LiB₆C (No. 38) / r²SCAN / number of electrons in occupied 2p states per B atom: 2.4 / normalized first moment of the occupied B 2p projected density of states about the VBM: -4.68 eV / number of electrons in occupied 2p states per C atom: 3.2 / normalized first moment of the occupied C 2p projected density of states about the VBM: -4.32 eV
Ag₂Ni₂SbO₆ (No. 12) / r2SCAN+U / number of electrons in occupied 4d states per Ag atom: 9.7 / centroid of the occupied Ag 4d PDOS (EF = 0): -2.98 eV / number of electrons in occupied 3d states per Ni atom: 8.2 / centroid of the occupied Ni 3d PDOS (EF = 0): -3.04 eV / number of electrons in occupied 5s states per Sb atom: 0.7 / centroid of the occupied Sb 5s PDOS (EF = 0): -8.54 eV
Y₂Rh₄Zn₂B (No. 139) / r²SCAN / number of electrons in occupied 2p states per B atom: 2.6 / centroid of the occupied B 2p PDOS (EF = 0): -4.43 eV
ScAgGa6 (Cmmm) / r²SCAN / number of electrons in occupied 4p states per Ga atom: 2.0 / centroid of the occupied Ga 4p PDOS (EF = 0): -3.91 eV
Bi₂MgNiO₆ (No. 14) / r2SCAN+U / number of electrons in occupied 2p states per O atom: 5.1 / centroid of the occupied O 2p PDOS (EF = 0): -3.26 eV
Cs₅V₂Cl₁₂ (No. 2) / r2SCAN+U+rVV10 / number of electrons in occupied 5p states per Cs atom: 6.0 / centroid of the occupied Cs 5p PDOS (EF = 0): -6.88 eV / number of electrons in occupied 3d states per V atom: 3.4 / centroid of the occupied V 3d PDOS (EF = 0): -2.61 eV / number of electrons in occupied 3p states per Cl atom: 5.6 / centroid of the occupied Cl 3p PDOS (EF = 0): -2.23 eV
LaCo₂Ga₂ (No. 69) / r²SCAN / number of electrons in occupied 4s states per Ga atom: 1.2 / centroid of the occupied Ga 4s PDOS (EF = 0): -6.52 eV / number of electrons in occupied 4p states per Ga atom: 2.3 / centroid of the occupied Ga 4p PDOS (EF = 0): -3.02 eV
Sr₄GaTaO₈ (No. 65) / r²SCAN / number of electrons in occupied 2p states per O atom: 5.1 / normalized first moment of the occupied O 2p projected density of states about the VBM: -1.94 eV
Nb₆RhC₄ (No. 63) / r²SCAN / number of electrons in occupied 4d states per Nb atom: 4.0 / centroid of the occupied Nb 4d PDOS (EF = 0): -3.66 eV / number of electrons in occupied 4d states per Rh atom: 8.2 / centroid of the occupied Rh 4d PDOS (EF = 0): -3.38 eV / number of electrons in occupied 2p states per C atom: 3.2 / centroid of the occupied C 2p PDOS (EF = 0): -4.54 eV
Bi₂MnPdO₆ (No. 146) / r2SCAN+U / number of electrons in occupied 6s states per Bi atom: 1.8 / normalized first moment of the occupied Bi 6s projected density of states about the VBM: -9.34 eV / number of electrons in occupied 6p states per Bi atom: 1.3 / normalized first moment of the occupied Bi 6p projected density of states about the VBM: -4.39 eV / number of electrons in occupied 3d states per Mn atom: 5.1 / normalized first moment of the occupied Mn 3d projected density of states about the VBM: -3.04 eV
Ag₈TeSe₂ (No. 8) / r²SCAN / number of electrons in occupied 4d states per Ag atom: 9.9 / centroid of the occupied Ag 4d PDOS (EF = 0): -4.57 eV / number of electrons in occupied 5s states per Te atom: 1.9 / centroid of the occupied Te 5s PDOS (EF = 0): -11.86 eV / number of electrons in occupied 5p states per Te atom: 4.7 / centroid of the occupied Te 5p PDOS (EF = 0): -3.48 eV
LaFeO2(O2) (P-1) / r2SCAN+U / number of electrons in occupied 5d states per La atom: 1.1 / normalized first moment of the occupied La 5d projected density of states about the VBM: -2.85 eV / number of electrons in occupied 4f states per La atom: 0.2 / normalized first moment of the occupied La 4f projected density of states about the VBM: -1.70 eV / number of electrons in occupied 3d states per Fe atom: 6.0 / normalized first moment of the occupied Fe 3d projected density of states about the VBM: -3.39 eV
LiBaHoTe₃ (No. 63) / r2SCAN+rVV10 / number of electrons in occupied 5p states per Ba atom: 6.0 / normalized first moment of the occupied Ba 5p projected density of states about the VBM: -13.22 eV / number of electrons in occupied 5d states per Ho atom: 1.9 / number of electrons in occupied 5s states per Te atom: 1.8 / normalized first moment of the occupied Te 5s projected density of states about the VBM: -10.26 eV / number of electrons in occupied 5p states per Te atom: 5.0
Zr3NbAl12 (P4mm) / r²SCAN / number of electrons in occupied 4d states per Zr atom: 3.6 / centroid of the occupied Zr 4d PDOS (EF = 0): -2.41 eV / number of electrons in occupied 4d states per Nb atom: 4.7 / centroid of the occupied Nb 4d PDOS (EF = 0): -2.62 eV / number of electrons in occupied 3p states per Al atom: 2.1 / centroid of the occupied Al 3p PDOS (EF = 0): -3.83 eV
Ba₃Sn₂N₂ (No. 11) / r2SCAN+rVV10 / number of electrons in occupied 5p states per Ba atom: 5.9 / centroid of the occupied Ba 5p PDOS (EF = 0): -13.11 eV / number of electrons in occupied 5s states per Sn atom: 1.5 / centroid of the occupied Sn 5s PDOS (EF = 0): -6.69 eV / number of electrons in occupied 5p states per Sn atom: 2.7 / centroid of the occupied Sn 5p PDOS (EF = 0): -1.84 eV
Y3HfZr2N6 (C2/m) / r²SCAN / number of electrons in occupied 2p states per N atom: 4.1 / centroid of the occupied N 2p PDOS (EF = 0): -4.53 eV
CsUSeS (No. 160) / r2SCAN+rVV10 / number of electrons in occupied 5p states per Cs atom: 5.9 / centroid of the occupied Cs 5p PDOS (EF = 0): -10.46 eV / number of electrons in occupied 6d states per U atom: 2.1 / number of electrons in occupied 5f states per U atom: 3.1 / centroid of the occupied U 5f PDOS (EF = 0): -0.74 eV / number of electrons in occupied 4p states per Se atom: 4.7
YMgPt (No. 62) / r²SCAN / number of electrons in occupied 4d states per Y atom: 2.2 / centroid of the occupied Y 4d PDOS (EF = 0): -2.53 eV / number of electrons in occupied 5d states per Pt atom: 9.2 / centroid of the occupied Pt 5d PDOS (EF = 0): -3.58 eV
Ni2RuIr (Cm) / r²SCAN / number of electrons in occupied 3d states per Ni atom: 8.8 / centroid of the occupied Ni 3d PDOS (EF = 0): -2.01 eV / number of electrons in occupied 4d states per Ru atom: 7.3 / centroid of the occupied Ru 4d PDOS (EF = 0): -3.32 eV / number of electrons in occupied 5d states per Ir atom: 7.9 / centroid of the occupied Ir 5d PDOS (EF = 0): -3.97 eV
Ag₉AlS₆ (No. 1) / r²SCAN / number of electrons in occupied 4d states per Ag atom: 9.8 / normalized first moment of the occupied Ag 4d projected density of states about the VBM: -3.58 eV / number of electrons in occupied 3p states per Al atom: 1.7 / number of electrons in occupied 3p states per S atom: 4.9 / normalized first moment of the occupied S 3p projected density of states about the VBM: -3.03 eV
K₂LaBiO₄ (No. 10) / r²SCAN / number of electrons in occupied 3p states per K atom: 5.9 / normalized first moment of the occupied K 3p projected density of states about the VBM: -13.23 eV / number of electrons in occupied 5d states per La atom: 1.2 / normalized first moment of the occupied La 5d projected density of states about the VBM: -2.63 eV / number of electrons in occupied 4f states per La atom: 0.3 / normalized first moment of the occupied La 4f projected density of states about the VBM: -1.65 eV
CsSr₂UO₅ (No. 71) / r2SCAN+U / number of electrons in occupied 5p states per Cs atom: 5.9 / normalized first moment of the occupied Cs 5p projected density of states about the VBM: -8.61 eV / number of electrons in occupied 6d states per U atom: 1.7 / normalized first moment of the occupied U 6d projected density of states about the VBM: -3.82 eV / number of electrons in occupied 5f states per U atom: 2.6 / normalized first moment of the occupied U 5f projected density of states about the VBM: -1.56 eV
Ba₄AuSn (No. 15) / r²SCAN / number of electrons in occupied 5p states per Ba atom: 6.0 / centroid of the occupied Ba 5p PDOS (EF = 0): -14.53 eV / number of electrons in occupied 5d states per Au atom: 9.8 / centroid of the occupied Au 5d PDOS (EF = 0): -4.60 eV / number of electrons in occupied 5s states per Sn atom: 1.8 / centroid of the occupied Sn 5s PDOS (EF = 0): -6.64 eV
Y₅AgGa₄ (No. 123) / r²SCAN / number of electrons in occupied 4d states per Y atom: 2.1 / centroid of the occupied Y 4d PDOS (EF = 0): -2.20 eV / number of electrons in occupied 4d states per Ag atom: 9.7 / centroid of the occupied Ag 4d PDOS (EF = 0): -5.17 eV / number of electrons in occupied 4s states per Ga atom: 1.2 / centroid of the occupied Ga 4s PDOS (EF = 0): -6.50 eV
Sr₈Bi₅As (No. 82) / r2SCAN+rVV10 / number of electrons in occupied 4p states per As atom: 4.9 / centroid of the occupied As 4p PDOS (EF = 0): -1.07 eV
Tl₃CeTe₃ (No. 11) / r2SCAN+rVV10 / number of electrons in occupied 6s states per Tl atom: 1.8 / normalized first moment of the occupied Tl 6s projected density of states about the VBM: -5.38 eV / number of electrons in occupied 6p states per Tl atom: 1.1 / number of electrons in occupied 5d states per Ce atom: 1.8 / number of electrons in occupied 4f states per Ce atom: 1.2 / normalized first moment of the occupied Ce 4f projected density of states about the VBM: -0.15 eV
Mg₄Rh (No. 55) / r²SCAN / number of electrons in occupied 4d states per Rh atom: 9.1 / centroid of the occupied Rh 4d PDOS (EF = 0): -2.19 eV
CaZn2 (Fd-3m) / r²SCAN / number of electrons in occupied 3d states per Zn atom: 10 / centroid of the occupied Zn 3d PDOS (EF = 0): -7.30 eV
Ca(OH)I (C2/m) / r2SCAN+rVV10 / number of electrons in occupied 2p states per O atom: 5.2 / normalized first moment of the occupied O 2p projected density of states about the VBM: -3.16 eV / number of electrons in occupied 1s states per H atom: 0.3 / normalized first moment of the occupied H 1s projected density of states about the VBM: -5.84 eV / number of electrons in occupied 5p states per I atom: 5.7 / normalized first moment of the occupied I 5p projected density of states about the VBM: -1.35 eV
C₃₀H₂₆N₄S₄ (No. 2) / r2SCAN+rVV10 / number of electrons in occupied 3p states per S atom: 3.9 / normalized first moment of the occupied S 3p projected density of states about the VBM: -2.77 eV
TaNb14Ir (Cmmm) / r²SCAN / number of electrons in occupied 5d states per Ta atom: 4.0 / centroid of the occupied Ta 5d PDOS (EF = 0): -1.74 eV / number of electrons in occupied 4d states per Nb atom: 4.2 / centroid of the occupied Nb 4d PDOS (EF = 0): -1.74 eV / number of electrons in occupied 5d states per Ir atom: 7.8 / centroid of the occupied Ir 5d PDOS (EF = 0): -3.44 eV
WNi14Ge (P4/mmm) / r²SCAN / number of electrons in occupied 5d states per W atom: 5.0 / centroid of the occupied W 5d PDOS (EF = 0): -3.80 eV / number of electrons in occupied 3d states per Ni atom: 8.8 / centroid of the occupied Ni 3d PDOS (EF = 0): -2.25 eV / number of electrons in occupied 4s states per Ge atom: 1.5 / centroid of the occupied Ge 4s PDOS (EF = 0): -10.24 eV